Simulation summary

3C-SiC (F-43m), W on C's site, charge +4, W relaxed off the site, like an interstitial beside a vacancy, no free-carrier scattering, 1e20 defects/cm³ by PBEsol (partly with r2SCAN force constants) + T-matrix and Boltzmann transport (remark: the same calculation in r2SCAN missed its lab check on dopants that give free carriers; may not be converged in the phonon mesh) -> lattice thermal conductivity at 300 K with defect scattering from the mass difference only 156 W m⁻¹ K⁻¹